DFT results

crystal, case, theory, net spin on the atom (in its Voronoi cell) [electrons]
diamond cubic Si, "In–Fe defect pair (In_Si–Fe_i), charge 0, spin 3/2, about C2v symmetry, nucleus: Si with 3 Si at 2.33 to 2.34 Å, 1 Fe at 2.45 Å and 1 In at 2.62 Å, 2.45 Å from the atom with the most spin, mean of 2 alike", DD-PBE0 on HSE06 geometries, 0.090